Calculated properties

GGA-PBEsol gives interstitial Cr in theta-Al2O3 [C2/m] (in the lowest form on its migration path) (remark: a rival form or path lies close; not checked against measurements) a relaxation volume (charge 0) of 17.0 Å³.